Simulation summary

LiYMgWN4 (I-4) by r2SCAN, for one domain at 0 K => magnitude of the longitudinal piezoelectric coefficient d33 along c 0.0 pC/N
zinc-blende HgSe (F-43m) by r2SCAN+rVV10 => ΔEf -0.23 eV per atom [measured: formation enthalpy -10.35 kcal/mol (298 K)]
cubic protactinium ruthenium carbide (PaRu3C) (Pm-3m, cubic) by r2SCAN+rVV10, with independent particles => thin-film extinction coefficient (k) at λ = 365 nm 3.25, real part of the film's complex refractive index at 365 nm 4.21
RbGa5SnP6 (P3m1), temperature: 300 by DFT-HSE06 => κph at 300 K along the most thermally conductive direction, from the BTE at the HSE06 level 14.52 W/mK, direction-averaged LTC in the isotopically pure limit at 300 K (phonon BTE at the HSE06 level) 11.01 W/mK, HSE06-BTE ratio of four-phonon to total scattering for heat-conducting modes at T = 300 K 13.4 %, mean free path above which phonons carry half of the heat at 300 K (Boltzmann transport, HSE06) 48.2 nm, a-axis lattice thermal conductivity at 300 K (BTE, HSE06) 14.52 W/mK, lattice thermal conductivity along the b axis at 300 K from the Boltzmann transport equation with HSE06 14.52 W/mK